crystal, symmetry, case, functional, remark, result
diamond cubic Si, Fd-3m, "interstitial H, charge 0, spin 1/2, about D3d symmetry, nucleus: Si with 4 Si at 2.36 Å, 6.68 Å from the atom with the most spin, mean of 6 alike", PBEsol on HSE06 geometries, this charge is never the stable one; probably depends on the cell's size, local spin population from Voronoi analysis 0.002 electrons
4H-SiC, -, "Tiᵢ defect, 4H polytype, charge +1, spin 3/2, about C3v symmetry, nucleus: Si with 4 C at 1.88 to 1.89 Å, 3.68 Å from the atom with the most spin, mean of 3 alike", PBEsol on HSE06 geometries, -, local spin population from Voronoi analysis 0.018 electrons
beta-Si₃N₄, -, "nearest-neighbor C_{Si}–O_{N} pair, charge -2, spin 1/2, on the N site with 3 Si at a mean 1.74 Å, about C1 symmetry, nucleus: Si with 4 N at 1.72 to 1.77 Å, 3.04 Å from the atom with the most spin", HSE06 hybrid DFT, -, local spin population from Voronoi analysis 0.023 electrons; PAW-sphere s spin population of the atom 0.002 electrons; spin-up minus spin-down p occupation in the atom's PAW sphere 0.006 electrons; Nd↑ − Nd↓ in the atom's PAW sphere 0.006 electrons
m-HfO₂, -, "F_{O} defect, charge 0, spin 1/2, on the O site with 3 Hf at a mean 2.08 Å, about C1 symmetry, nucleus: Hf with 7 O at 2.04 to 2.26 Å, 5.66 Å from the atom with the most spin", r2SCAN on HSE06 geometries, -, local spin population from Voronoi analysis 0.012 electrons
low quartz (SiO₂), -, "nearest-neighbor C_{O}–Ga_{Si} pair, charge -1, spin 1, about C1 symmetry, nucleus: Si with 3 O at 1.62 to 1.63 Å and 1 C at 1.77 Å, 1.77 Å from the atom with the most spin", PBEsol on HSE06 geometries, -, local spin population from Voronoi analysis 0.076 electrons